Calculated properties

At the RPBE on r2SCAN geometries level, La diffusion by exchange with a vacancy in niobium silicide (NbSi2) (P6_222, no. 180) (on Si's site, paired with a vacancy of Si) (remark: not checked against measurements; activation energies built on it missed their lab check) shows a diffusion barrier along [001] of 2.45 eV, an upper bound on the 3D migration barrier of 2.96 eV and a highest saddle-point energy for solute jumps, relative to the most stable solute–vacancy pair of 2.45 eV.
According to PBEsol on r2SCAN geometries, Ti migration by the interstitial mechanism in WC (P-6m2) (remark: not checked against measurements) has an activation energy for migration within the (001) plane of 1.71 eV, an upper bound on the 3D migration barrier of 2.98 eV and a highest saddle-point energy along the Ti diffusion path relative to bulk Ti of 10.90 eV.
At the optB86b-vdW on r2SCAN geometries level, Cd diffusion by exchange with a vacancy in titanium carbide (TiC) (Fm-3m, no. 225) (on C's site, paired with a vacancy of C) (remark: not checked against measurements; activation energies built on it missed their lab check) shows a migration barrier in all three dimensions of 3.15 eV and a highest saddle-point energy for solute jumps, relative to the most stable solute–vacancy pair of 2.03 eV.
At the PBEsol on r2SCAN geometries level, Ga diffusion by exchange with a vacancy in zirconium nitride (ZrN) (Fm-3m, no. 225) (on N's site, paired with a vacancy of N) (remark: not checked against measurements; activation energies built on it missed their lab check) shows a migration barrier in all three dimensions of 3.21 eV and a highest saddle-point energy for solute jumps, relative to the most stable solute–vacancy pair of 3.19 eV.
According to RPBE on r2SCAN geometries, K diffusion by exchange with a vacancy in NbAl3 intermetallic (I4/mmm, no. 139) (on Al's site, paired with a vacancy of Al) (remark: not checked against measurements; an upper bound; activation energies built on it missed their lab check) has an activation energy for migration within the (001) plane of 1.74 eV, an upper bound on the 3D migration barrier of 2.30 eV and a highest saddle-point energy for solute jumps, relative to the most stable solute–vacancy pair of 1.03 eV.
According to RPBE on r2SCAN geometries, migration of the Ir interstitial in Hf (P6_3/mmc, no. 194) (remark: not checked against measurements; a lower path may be missing; activation energies built on it missed their lab check) has a migration barrier in all three dimensions of 0.24 eV.
According to DFT (r2SCAN), Zr diffusion by exchange with a vacancy in tantalum silicide (TaSi2) (P6_222, no. 180) (on Ta's site, paired with a vacancy of Ta) (remark: not checked against measurements; an upper bound; activation energies built on it missed their lab check) has a diffusion barrier along [001] of 5.79 eV, an upper bound on the 3D migration barrier of 5.85 eV and a highest saddle-point energy for solute jumps, relative to the most stable solute–vacancy pair of 4.66 eV.
At the DFT (r2SCAN) level, diffusion of the pair of substitutional S and a vacancy on Sc sites in bulk Al3Sc (remark: this method missed its lab check; a path might leave an antisite behind) shows an Em of 3.22 eV.
At the RPBE level, diffusion of the interstitial H in bulk fluorite NiSi2 (remark: not checked against measurements) shows an Em of 0.18 eV.
According to optB86b-vdW on r2SCAN geometries, migration of the Cr interstitial in tantalum carbide (TaC) (Fm-3m, no. 225) (remark: not checked against measurements) has a migration barrier in all three dimensions of 1.21 eV and a highest saddle-point energy along the Cr diffusion path relative to bulk Cr of 8.19 eV.
At the DFT-PBEsol level, migration of the In interstitial in C-type Y2O3 (path: the lowest for long-range travel, charge +1) (remark: not checked against measurements) shows a migration energy of 0.91 eV, a migration volume (positive if pressure raises the barrier) of 4.4 Å3, a biaxial strain sensitivity of the activation energy for migration, (001) plane, tension positive, signed minimum over orientations of -100 meV/%, a rate of change of the diffusion barrier with equibiaxial tensile strain in the (001) plane, highest value over orientations of 25 meV/%, a min. dE_m/dε over orientations (uniaxial stress ∥ [110], tensile ε > 0) of -40 meV/% and a largest (most positive) strain coefficient of the migration energy among orientations, under uniaxial tension along [110] of 35 meV/%.
According to RPBE on r2SCAN geometries, migration of the Zn interstitial in Ti (P6_3/mmc, no. 194) (remark: not checked against measurements; activation energies built on it missed their lab check) has a migration barrier in all three dimensions of 0.41 eV and an activation energy for migration as a true interstitial, with no stop on a host atom's site of 0.18 eV.
According to RPBE on r2SCAN geometries, migration of the Mo interstitial in tantalum nitride (Ta4N3) (I4/mmm, no. 139) (vacancy-ordered rock-salt structure) (remark: not checked against measurements; a lower path may be missing) has a migration barrier in all three dimensions of 2.37 eV and a highest saddle-point energy along the Mo diffusion path relative to bulk Mo of 10.26 eV.
At the DFT (r2SCAN) level, Be diffusion by exchange with a vacancy in Al (Fm-3m, no. 225) (on Al's site, paired with a vacancy of Al) (remark: not checked against measurements) shows a migration barrier in all three dimensions of 0.59 eV, a highest saddle-point energy for solute jumps, relative to the most stable solute–vacancy pair of 0.59 eV and an Eb(solute–vacancy), with Eb > 0 for attraction of -0.01 eV.
At the PBEsol on r2SCAN geometries level, Rh migration by the vacancy mechanism in NbC (Fm-3m) (on C's site, paired with a vacancy of C) (remark: not checked against measurements; the ideal crystal is unstable in this method; activation energies built on it missed their lab check) shows a migration barrier in all three dimensions of 2.72 eV and a highest saddle-point energy for solute jumps, relative to the most stable solute–vacancy pair of 1.90 eV.
At the optB86b-vdW on r2SCAN geometries level, Li diffusion by exchange with a vacancy in titanium silicide (TiSi2) (Cmcm, no. 63) (on Si's site, paired with a vacancy of Si, axes a < c < b) (remark: not checked against measurements; activation energies built on it missed their lab check) shows a diffusion barrier along [100] of 0.61 eV, an upper bound on the migration barrier within the (010) plane of 0.64 eV, an upper bound on the 3D migration barrier of 1.81 eV and a highest saddle-point energy for solute jumps, relative to the most stable solute–vacancy pair of 0.22 eV.
According to DFT-PBEsol, diffusion of the O self-interstitial along the Σ13 (510)[001] symmetric tilt grain boundary in rock-salt MgO (charge -2) (remark: the same calculation in r2SCAN missed its lab check; no finite-size charge correction) has a diffusion barrier along [001] of 0.44 eV.
According to PBEsol on r2SCAN geometries, migration of the Co interstitial in molybdenum silicide (MoSi2) (I4/mmm, no. 139) (remark: not checked against measurements) has an activation energy for migration within the (001) plane of 3.33 eV and an upper bound on the 3D migration barrier of 3.59 eV.
At the RPBE on r2SCAN geometries level, Sn migration by the vacancy mechanism in Ti2CN (I41/amd) (an ordered alloy, on Ti's site, paired with a vacancy of Ti) (remark: not checked against measurements; activation energies built on it missed their lab check) shows a migration barrier in all three dimensions of 4.05 eV and a highest saddle-point energy for solute jumps, relative to the most stable solute–vacancy pair of 2.13 eV.
According to hybrid DFT (HSE06), He migration by the interstitial mechanism in rutile SnO2 (P42/mnm) (path: the lowest for long-range travel along one line, charge 0) (remark: not checked against measurements) has a migration energy of 0.11 eV, a migration volume (positive if pressure raises the barrier) of 0.6 Å3, a slope of migration energy vs. tensile biaxial strain in the (001) plane of -15 meV/% and a dE_m/dε (uniaxial stress ∥ [100], tensile ε > 0) of -3 meV/%.
According to optB86b-vdW on r2SCAN geometries, Ni diffusion by exchange with a vacancy in palladium silicide (Pd2Si) (P-62m, no. 189) (on Pd's site, paired with a vacancy of Pd) (remark: not checked against measurements; activation energies built on it missed their lab check) has a diffusion barrier along [001] of 1.23 eV, an upper bound on the 3D migration barrier of 1.48 eV and a highest saddle-point energy for solute jumps, relative to the most stable solute–vacancy pair of 1.06 eV.
According to DFT (r2SCAN), Ge diffusion by exchange with a vacancy in zirconium boride (ZrB2) (P6/mmm, no. 191) (on Zr's site, paired with a vacancy of Zr) (remark: not checked against measurements; activation energies built on it missed their lab check) has an activation energy for migration within the (001) plane of 4.50 eV, an upper bound on the 3D migration barrier of 8.45 eV and a highest saddle-point energy for solute jumps, relative to the most stable solute–vacancy pair of 4.50 eV.
According to RPBE, diffusion of the pair of substitutional Sb and a vacancy on Si sites along the (112)[1-10] symmetric tilt grain boundary in C11b WSi2 (remark: not checked against measurements) has a diffusion barrier along [1-10] of 2.99 eV, a diffusion barrier along [11-1] of 4.09 eV, an excess migration barrier over bulk for the easiest direction of 2.01 eV and a migration barrier in the easiest direction minus the bulk's, plus the segregation energy of -0.93 eV.
At the RPBE on r2SCAN geometries level, migration of the Ga interstitial in rhodium silicide (RhSi) (Pnma, no. 62) (axes b < a < c) (remark: not checked against measurements) shows a diffusion barrier along [010] of 0.56 eV, an activation energy for migration within the (100) plane of 0.90 eV, a migration barrier in all three dimensions of 1.53 eV, a highest saddle-point energy along the Ga diffusion path relative to bulk Ga of 2.88 eV, an E_int − E_min, with E_int for the true interstitial and E_min for the lowest-energy form, on a host site of 0.54 eV and an activation energy for migration as a true interstitial, with no stop on a host atom's site of 1.46 eV.
According to DFT (r2SCAN), Ta diffusion by exchange with a vacancy in OsAl intermetallic (Pm-3m, no. 221) (on Al's site, paired with a vacancy of Al) (remark: not checked against measurements; activation energies built on it missed their lab check) has a migration barrier in all three dimensions of 5.22 eV and a highest saddle-point energy for solute jumps, relative to the most stable solute–vacancy pair of 5.22 eV.
At the HSE06 on r2SCAN geometries level, migration of the Ti interstitial in tantalum boride (TaB2) (P6/mmm, no. 191) (remark: not checked against measurements; a hybrid on so coarse a k-mesh is unreliable in a metal) shows an activation energy for migration within the (001) plane of 2.02 eV.
According to PBEsol on r2SCAN geometries, W diffusion by exchange with a vacancy in molybdenum carbide (MoC) (P-6m2, no. 187) (on Mo's site, paired with a vacancy of Mo) (remark: not checked against measurements; activation energies built on it missed their lab check) has an activation energy for migration within the (001) plane of 3.52 eV, an upper bound on the 3D migration barrier of 3.56 eV and a highest saddle-point energy for solute jumps, relative to the most stable solute–vacancy pair of 3.52 eV.
According to optB86b-vdW on r2SCAN geometries, Cr diffusion by exchange with a vacancy in Au (Fm-3m, no. 225) (on Au's site, paired with a vacancy of Au) (remark: not checked against measurements) has a migration barrier in all three dimensions of 0.92 eV, a highest saddle-point energy for solute jumps, relative to the most stable solute–vacancy pair of 0.92 eV and an Eb(solute–vacancy), with Eb > 0 for attraction of 0.02 eV.
At the RPBE level, diffusion of the interstitial C in bulk θ-CuAl2 (remark: the same calculation in r2SCAN missed its lab check) shows an Em of 0.77 eV.
According to hybrid DFT (HSE06), S migration by the vacancy mechanism in ZrSiO4 (I41/amd) (path: the lowest for long-range travel, on O's site, paired with a vacancy of O, charge +2) (remark: not checked against measurements) has a migration energy of 2.54 eV, a migration volume (positive if pressure raises the barrier) of 5.2 Å3, a slope of migration energy vs. tensile biaxial strain in the (001) plane of -27 meV/%, a min. dE_m/dε over orientations (uniaxial stress ∥ [100], tensile ε > 0) of -149 meV/% and a largest (most positive) strain coefficient of the migration energy among orientations, under uniaxial tension along [100] of 123 meV/%.
At the DFT-PBEsol level, migration of the Ta interstitial in α-Al2O3 (path: the lowest for long-range travel along one line, charge +2) (remark: not checked against measurements) shows a migration energy of 2.82 eV.
According to optB86b-vdW on r2SCAN geometries, migration of the Sb interstitial in niobium boride (NbB2) (P6/mmm, no. 191) (remark: not checked against measurements) has an activation energy for migration within the (001) plane of 1.91 eV, an upper bound on the 3D migration barrier of 4.20 eV, a highest saddle-point energy along the Sb diffusion path relative to bulk Sb of 15.41 eV, an E_int − E_min, with E_int for the true interstitial and E_min for the lowest-energy form, on a host site of 0.37 eV and an activation energy for migration as a true interstitial, with no stop on a host atom's site of 4.09 eV.